Computed values

According to PET-OMat-S (machine-learned potential), ordered Si0.5Ge0.25Sn0.25 (space group P3m1, trigonal) (biaxially strained by -1.5% in the (0001) plane) has an elastic strain energy of 0.382 meV atom⁻¹ and a half-trace of the in-plane stress tensor (compression negative) of -0.306 GPa.

According to DFT-r2SCAN, HfTiZr2O8 (space group I-42m) (+2.25% biaxial strain in the (001) plane, other dimensions held) has an elastic strain energy of 19.47 meV atom⁻¹ and a half-trace of the in-plane stress tensor (compression negative) of 12.01 GPa.

According to PET-OMat-S (machine-learned potential), HfTaN2 (space group Amm2) (+3% uniaxial strain along [001]) has an elastic strain energy of 13.22 meV atom⁻¹ and an axial stress under uniaxial loading (tensile positive) of 12.57 GPa.

At the PET-OMat-S (machine-learned potential) level, gamma''-iron mononitride (uniaxial [110] strain of -1.6%) shows an elastic strain energy of 1.371 meV atom⁻¹ and an axial stress under uniaxial loading (tensile positive) of -2.808 GPa.

According to DFT-PBE, ordered Sn0.2Si0.8C (space group R3m, rhombohedral) (+4.5% biaxial strain in (0001), no Poisson relaxation) has an elastic strain energy of 64.98 meV atom⁻¹ and a half-trace of the in-plane stress tensor (compression negative) of 18.09 GPa.

According to DFT-PBE, intermetallic Mn3Ga (space group P2_1/m, monoclinic) (+1% biaxial strain in (010), no Poisson relaxation) has an elastic strain energy of 2.394 meV atom⁻¹ and a half-trace of the in-plane stress tensor (compression negative) of 3.321 GPa.

At the PET-OMat-S (machine-learned potential) level, ZrTiO4 (space group P21212) (-0.5% biaxial strain in the (010) plane) shows an elastic strain energy of 0.554 meV atom⁻¹ and a half-trace of the in-plane stress tensor (compression negative) of -1.548 GPa.

At the MACE-MPA-0 (machine-learned potential) level, ordered InP0.8As0.2 (space group R3m, rhombohedral) (biaxially strained by -3% in the (0001) plane) shows an elastic strain energy of 20.37 meV atom⁻¹ and a half-trace of the in-plane stress tensor (compression negative) of -4.116 GPa.